First-principles data

With ωB97M-V//ωB97X-D3(BJ), we obtain for the gas-phase dissociative ionization e⁻ + InMe3(NH3) → InMe2(NH3)⁺ + CH3 + 2 e⁻ (remark: not checked against measurements) a thermochemical threshold energy at 0 K of 7.89 eV.

Calculations on H_i diffusion in 4H-SiC (path: the lowest for long-range travel within one plane, charge +1) with DFT (PBEsol) (remark: a rival form or path lies close; not checked against measurements) yield a migration volume (positive if pressure raises the barrier) of -0.7 Å³, a slope of the migration barrier with tensile biaxial strain in the (001) plane of 32 meV/%, a slope of the migration barrier with tensile strain under uniaxial stress along [100] (minimum over orientations) of -11 meV/% and a slope of the migration barrier with tensile strain under uniaxial stress along [100] (maximum over orientations) of 59 meV/%.

Calculations on Mo(CO)6 adsorbed on a full inhibitor layer of 1,2,4-triazole (bound by triazole → C2H3N3*; 2.6 per nm²) on clean (110) surface of molybdenum (1.54 nm² cell) with rev-vdW-DF2//r2SCAN+rVV10 (remark: not checked against measurements) yield a molecular adsorption energy (negative if bound) of -0.49 eV.

With r2SCAN meta-GGA, we obtain for a Zn atom (bonded to 3 O at 1.91 to 1.97 Å) in a-In-Zn-O (cation ratio In:Zn = 1:5) (defect-free, quenched sample 2) (remark: such values missed their lab check; a learned potential made the glass) a quadrupole coupling C_Q of ⁶⁷Zn of 44.6 MHz and a field-gradient asymmetry η of 0.38.

With DD-PBE0, we obtain for substitutional N at the O site in a-InGaZnO with In:Ga:Zn = 3:1:2 (at an O site originally bonded to In at 2.08 Å, In at 2.16 Å, In at 2.20 Å, In at 2.28 Å) (remark: a learned potential made the glass; not checked against measurements, and a related check on crystals missed; a single hole may be bound too weakly; one site in one model) an effective correlation energy U of 0.02 eV.

With binary-encounter-Bethe (BEB) theory on Hartree-Fock orbitals with an ωB97M-V threshold, we obtain for gaseous TaOBr (name: bromooxotantalum) (remark: not checked against measurements; Hartree-Fock's electronic state may differ from DFT's; a ground state's spin is unsure) a peak total electron-impact ionization cross section of 9.79 Å² and an electron energy at the peak of the ionization cross section of 69 eV.

With r2SCAN meta-GGA, we obtain for an O vacancy with added N near the interface of amorphous Al2O3 on amorphous SiO2 (0.6 Å into the amorphous Al2O3 from interface 1) (remark: one site in one model; includes a wider rearrangement of the stack; the same calculation in HSE06 missed its lab check) a transition level above valence band of amorphous Al2O3 (0/-1) of 2.51 eV.

With r2SCAN+rVV10//rev-vdW-DF2, we obtain for adsorbed N2 on Ni–Si-terminated NiSi(010) (lattice constants ordered b < a < c) (remark: the same calculation in rev-vdW-DF2 missed its lab check on binding energies) a harmonic free energy of adsorption at 10 Pa (200 °C) of 0.67 eV, a harmonic free energy of adsorption at 10 Pa (300 °C) of 0.89 eV and a harmonic free energy of adsorption at 10 Pa (400 °C) of 1.10 eV.

With r2SCAN meta-GGA, we obtain for substitutional hydrogen on an oxygen site (H_O) in amorphous InGaZnO4 (charge +1, with H bonded to Ga at 1.61 Å, Zn at 1.94 Å, and 2.64 Å from the nearest O) (remark: a learned potential made the glass; this method's wavenumbers just missed their lab check) a highest harmonic wavenumber of H of 1740 cm-1 and a Bader charge of H of -0.45 e.

Calculations on BuNH2 adsorbed on bare W(110) (coverage 0.88 per nm², intact) with r2SCAN+rVV10 yield a deformation energy of the surface of 0.12 eV, a deformation energy of the adsorbate of 0.07 eV, an interaction energy of the deformed adsorbate and surface of -1.97 eV and a nonlocal dispersion term of the adsorption energy of -0.50 eV.

Calculations on a neutral missing Ti atom in C1 N1 Ti2 in I4_1/amd (removed Ti referred to the pure element) with PBEsol on rescaled r2SCAN geometries (remark: not checked against measurements) yield a defect formation energy of 6.02 eV.

With ωB97M-V//PBE0-D3(BJ), we obtain for the gas-phase reaction SbBr2 → SbBr + Br a bond dissociation enthalpy at 298 K of 251.3 kJ/mol, a Gibbs energy of reaction at 298 K and 1 bar of 220 kJ/mol, a Gibbs energy of reaction at 500 K and 1 bar of 197 kJ/mol and a Gibbs energy of reaction at 700 K and 1 bar of 175 kJ/mol.

With rev-vdW-DF2//r2SCAN+rVV10, we obtain for the reaction O(surface) + 1/2 S2(g) → S(surface) + 1/2 O2(g) on initially bare wurtzite ZnO(10-10), after replacing 4.5 O per nm² by S (1.34 nm² cell) (remark: not checked against measurements) a mean reaction energy (from zero up to this coverage) of 0.66 eV.

Calculations on Ge on As's site in zinc-blende AlAs in F-43m (charge -1, no free-carrier scattering) with PBEsol (partly with r2SCAN force constants) + T-matrix and Boltzmann transport (remark: the same calculation in r2SCAN missed its lab check on dopants that give free carriers; the defect's scattering is probably a little low; the change in the bonds probably reaches beyond the atoms calculated) yield a threshold defect concentration (lowering the lattice thermal conductivity at 300 K by 10%) of 6.1e+19 cm⁻³.

Calculations on Ti incorporated on the W sublattice in 2H-WSe2 (with the pure elements as reservoirs) with HSE06 hybrid DFT (remark: a hybrid suits this metal reservoir poorly; not checked against measurements) yield a formation energy with Fermi level in mid gap of -1.30 eV, a most stable charge with Fermi level in mid gap of -1 e, a formation energy with Fermi level at valence band top (charge -1) of -0.55 eV and a formation energy with Fermi level at valence band top (charge -2) of 0.27 eV.

With r2SCAN meta-GGA, we obtain for a Ga atom (bonded to 4 O; 2.51 Å from the defect) at interstitial H (charge -1; as a hydroxyl; nearest metals Zn at 2.3 Å, Ga at 2.5 Å, Zn at 2.6 Å, In at 2.8 Å and Zn at 2.9 Å) in a-InGaZnO (In:Ga:Zn = 4:2:3) (remark: not checked against measurements; a learned potential made the glass; it may ionize in a larger cell; metals trap two of the electrons, and in HSE06 such forms are almost never as stable as charge +1; includes a lasting rearrangement of the glass; without the cell's charged background, about 0.2 eV higher per unit of positive charge; with the core hole its sign may differ) an initial-state Ga 1s binding-energy shift (relative to its element's mean in the defect-free film) of 0.21 eV and an initial-state Ga 1s binding-energy shift (relative to the same atom without the defect) of 0.11 eV.